formula	system	functional	remark	result
Si₂H₆ adsorbed on amorphous Al₂O₃ with 7.2 F per nm²	undissociated, 0.90 molecules/nm²	r²SCAN+rVV10	one small patch, and a learned potential made the glass; the surface is metastable, as it has a lower form	surface distortion energy 0.11 eV; molecular deformation energy on adsorption 0.06 eV; interaction energy between the distorted adsorbate and distorted surface -0.76 eV; non-local dispersion part of the adsorption energy -0.25 eV
gaseous SiCl(CO)	name: carbonylchlorosilicon	ωB97M-V//ωB97X-D3(BJ)	not checked against measurements	adiabatic electron affinity Eea 1.60 eV
clean Mo(110)	surface Mo atom (bonded to 10 Mo, and to C and O of the adsorbate; level with the adsorbate-free surface's top heavy atom; one of 2 alike) beside intact adsorbed CoCp(CO)2, coverage = 0.89/nm2	r²SCAN ΔSCF on r²SCAN+rVV10 geometries	its lab check passed, but had no case like this	binding energy of the Mo 3d5/2 photoemission line (zero at the Fermi level, calibrated using one measured line) 227.92 eV; molybdenum 3d5/2 core-electron binding energy shift (ΔCEBE) from the same level in the substrate 0.03 eV; initial-state term of ΔEB(Mo 3d5/2) relative to the substrate line 0.12 eV; Mo 3d5/2 core-level shift from the substrate line (final-state part only) -0.09 eV
Rh_2/SiO₂(101) (α-cristobalite, 4.9 Si-H nm⁻²)	most stable structure found, including reactions with the surface	rev-vdW-DF2	the same calculation in r2SCAN+rVV10 missed its lab check; it reacts with the surface, and a lower structure may well be missing	Eb = [n E_adatom/slab − E_cluster/slab − (n − 1) E_slab]/n 0.96 eV; E_f/atom, referenced to the bulk metal 2.37 eV; binding energy per atom relative to free atoms (positive = bound) 3.74 eV